Simulation summary

Calculations on an O atom (bonded to 2 Ga and 1 Zn; 3.07 Å from the defect) at an O vacancy (charge +2; the missing O was bonded to 2 In and 2 Zn; nearest metals Zn at 2.2 Å, In at 2.4 Å, In at 2.4 Å, Ga at 3.0 Å and Zn at 3.5 Å) in amorphous InGaZnO4 with HSE06 on r2SCAN geometries (remark: such values missed their lab check; a learned potential made the glass; includes a lasting rearrangement of the glass) yield a ¹⁷O quadrupolar coupling constant C_Q of 4.66 MHz.